First-principles data

tetragonal ScPrSi in I4/mmm, #139 / DFT-r2SCAN / C_abs/V of a small sphere in water (400–700 nm) 17 μm²/μm³ / C_abs/V of a small sphere in water (700–1350 nm) 4.5 μm²/μm³
orthorhombic C₅H₃NO₃S in Pna2₁, #33 / r2SCAN+rVV10 / VB1–VB2 splitting 0.00 eV